[r2SCAN+rVV10] orthorhombic CaMgAg in #62: rigidity modulus = 17 GPa, E-modulus = 46 GPa
[DFT (r2SCAN)] orthorhombic HfNb2C2 in #71: net spin moment = 0.0 μB/atom
[DFT (r2SCAN)] face-centered cubic Sr(110): workfunction = 2.6 eV [measured: Sr (Fm-3m): work function = 2.76 eV]
[hybrid DFT (HSE06)] tetragonal Bi2OSe2 in #129, carriers: holes: smallest principal hole effective mass (HSE06) = 0.11 m0, assured hole DOS mass mdh calculated with the HSE06 hybrid functional = 0.99 m0, hole Fermi surface complexity factor (HSE06) = 14.1, assured Nv*K* for holes (HSE06) = 14.1, minimum same-k energy spacing between the topmost valence band and the next near the valence band maximum in HSE06 = 0.14 eV